First-principles data

Crystal	Space group	System	Functional	Remark	Result
amorphous SiO2 with a surface OH density of 4.1 nm⁻²	-	C atom (in a molecule with no bond to the surface; bonded to 2 H and 2 C; one of 2 alike) of intact adsorbed 3-hexyne, coverage 0.69 per nm²	PBEsol ΔSCF on r²SCAN+rVV10 geometries	its lab check passed, but had no case like this; one small patch, and a learned potential made the glass; the surface is metastable, as it has a lower form	carbon 1s ionisation energy referred to the adsorbate-free surface's vacuum level after calibration against a single measured line 291.09 eV
amorphous 3:1:2 indium-gallium-zinc oxide	-	O atom (bonded to 2 In and 1 Ga; 2.07 Å from the defect) at interstitial H (charge -1; as a hydroxyl; nearest metals Ga at 2.4 Å, In at 2.6 Å, Zn at 2.7 Å, In at 2.7 Å and In at 2.9 Å)	DFT (r2SCAN)	not checked against measurements; a learned potential made the glass; metals trap two of the electrons, and in HSE06 such forms are almost never as stable as charge +1; includes a lasting rearrangement of the glass; without the cell's charged background, about 0.2 eV higher per unit of positive charge; with the core hole its sign may differ	initial-state contribution to the O 1s binding energy shift from the average over O atoms in the defect-free film 0.29 eV; initial-state oxygen 1s core-electron binding energy minus that of the same atom without the defect 0.07 eV
SiH3Br(a) → SiH2Br(a) + H(a) on the W(110) facet	-	-	r²SCAN+rVV10//rev-vdW-DF2	not checked against measurements	reaction energy E_rxn, non-interacting separate adsorbates -0.45 eV
anatase TiO2:Pb (1 Pb replacing Ti, 1 O vacancy, 8-formula-unit cell)	-	lowest arrangement found, stress-free, space group Cm	DFT-PBEsol	not checked against measurements; the anatase cell is partly reconstructed	min. optical phonon freq. at Γ (23 atoms/cell, no NAC) 49 1/cm; max. optical phonon freq. at Γ (23-atom cell, no NAC) 923 1/cm
Cl-terminated Si(100)-(2×1) (one Cl per dimer atom)	-	etch step (*Si)2CCl2 + HCl(g) → (*Si)CHCl2 + *SiCl (HCl breaking the C-Si back bond; once the site has reacted with 1 Cl2; C in place of the reacting Si atom), 1.18 nm² cell	rev-vdW-DF2//r²SCAN+rVV10	not checked against measurements; includes the strain of a crowded layer	adsorption energy E_ads before reaction (negative = exothermic) -0.15 eV; E_rxn (product minus isolated reactants) -0.44 eV
amorphous InGaZnO4 of low density (5.24 g/cm³)	-	O atom (bonded to 1 In, 1 Ga and 1 Zn; 3.73 Å from the defect) at an O vacancy holding one H (charge +1; as H on metal; the missing O was bonded to 2 Ga and 1 Zn; nearest metals Ga at 1.9 Å, Zn at 2.7 Å, Ga at 3.1 Å, Zn at 3.2 Å and Ga at 3.3 Å)	HSE06 on r²SCAN geometries	such values missed their lab check; a learned potential made the glass	¹⁷O QCC (C_Q) 5.42 MHz
the reaction CHOH* → COH* + H* on Si-terminated C49-TiSi2(021) (axes a < c < b)	-	-	harmonic transition-state theory on rev-vdW-DF2	this method missed its lab check on barriers	log₁₀ of the forward rate constant kf (s⁻¹) at 200 °C 6.1; log₁₀ of the forward rate constant kf (s⁻¹) at 300 °C 7.4; log₁₀ of the forward rate constant kf (s⁻¹) at 400 °C 8.3; 300 °C reverse rate constant per site at unit coverages, log10(k/s⁻¹) 5.4
CN* → C* + N* on O-precovered Mo(110) (10.7 O atoms/nm²)	-	1.12 nm² cell	rev-vdW-DF2	the layer has a lower arrangement that the search missed; the barrier may be far too high, as the path may not begin at the reactant's lowest pose; the surface itself rearranges; the layer rearranges into a higher form than its reference, and a lower one may exist	C-N bond length in the transition state (breaking bond) 1.75 Å; magnitude of the imaginary vibrational wavenumber at the saddle point, slab kept rigid 407 1/cm; net charge on the adsorbate at the saddle point (Bader partitioning) -1.94 e; zero-point energy correction to the forward activation energy -0.05 eV
zincblende Ge0.5Si0.5	-	chromium replacing silicon (Cr_Si)	r²SCAN with HSE06 band edges	this method missed its lab check on levels	zero-phonon transition energy for hole capture by the q = -1 defect 0.77 eV
the aqueous equilibrium [Ag(CN)3]²⁻ + CN⁻ ⇌ [Ag(CN)4]³⁻	-	ligand, in any protonation state: cyanide	PBE0-D3(BJ)/SMD//B3LYP-D4 with no outer waters	the same calculation in ωB97M-V/SMD missed its lab check; the method's mean absolute error on like measurements is 8.8 log units	log stability constant (log₁₀ K) at 25 °C -2.0
freestanding corundum-type Al2O3 (α phase, R-3c) nanosheet with (11-20) faces and a thickness of 6 cation layers	-	indexed on a 4.8 × 4.8 × 13.0 Å cell, with 2 H2O taken up on each face per 36 Å² cell	one-shot HSE06 on r²SCAN+rVV10 orbitals and geometries	not checked against measurements; sensitive to the arrangement of H; the k-mesh can miss a band edge	ionization energy averaged over both surfaces 7.17 eV; Eea averaged over the two sides 0.84 eV; calculated energy gap (counting any surface states) 6.3 eV
gaseous NbF3Cl2	-	name: dichlorotrifluoroniobium	PBE0-D3(BJ)//ωB97X-D3(BJ)	not checked against measurements	vertical ionization energy 12.28 eV; adiabatic IE 10.75 eV; vertical EA 1.88 eV; adiabatic electron affinity (EA_a) 2.71 eV; VDE (anion) 3.24 eV
dissociation step *CH3C(CH2)NC → *CH3C(CH2)N + *C on the (111) facet of NiSi terminated by both Ni and Si	-	-	rev-vdW-DF2	not checked against measurements; the surface itself rearranges	reaction energy E_rxn, non-interacting separate adsorbates -0.27 eV
TaRhTe4	#31	r2SCAN structure, axes a < b < c	LAK	without dispersion, so weakly bound layers or chains may lie too far apart; its Fermi surface is small, so slight doping could change this greatly	average Fermi velocity 2.74 ×10⁵ m/s
clean Ge(001) 2×1	-	reaction SnCl4(g) → SnCl3* + Cl* (dissociative adsorption; the two halves go to neighbouring atoms of two dimers in one row) at whichever two nearby dimer atoms give the lowest path (bare Ge and bare Ge), 2.56 nm² cell	RPBE//r²SCAN+rVV10	not checked against measurements	energy change on going from the separated reactants to the product -1.47 eV
CH2CHCHC + O → CHCHCHC + OH reaction with all species adsorbed on Ru(10-11)	-	-	rev-vdW-DF2	this method missed its lab check; a lower path, on which other bonds change too, may exist	activation energy relative to the separately adsorbed reactants 1.55 eV